Computed values

Sc$_2$RhSb (Fm-3m) | r2SCAN | volume 19.5 A^3/atom
Sc$_2$Mo$_3$Mn$_4$Al$_3$C$_6$ (P-62m) | r2SCAN | volume 11.9 A^3/atom
LiBeSc$_5$V$_2$N$_8$ (P3m1) | r2SCAN | volume 10.0 A^3/atom
YGe$_3$N$_3$ (P1) | r2SCAN | volume 15.5 A^3/atom
BaZnSnSe$_4$ (Ama2) | r2SCAN | volume 30.8 A^3/atom
1T-hafnium ditelluride (P-3m1) | rev-vdW-DF2 | volume 29.9 A^3/atom
Ta$_4$Ge (I-4) | r2SCAN | volume 17.6 A^3/atom
Au$_2$ZrTiO$_5$ (P1) | r²SCAN+U | volume 13.8 A^3/atom
La$_4$NiTi$_2$N$_7$ (Immm) | r2SCAN | volume 14.7 A^3/atom
Sn$_2$VO$_4$F (P2/m) | r²SCAN+rVV10 | volume 13.2 A^3/atom
VRuAs (Pnma) | r2SCAN | volume 14.6 A^3/atom
ScTaO3S (P-1) | r²SCAN+rVV10 | volume 13.5 A^3/atom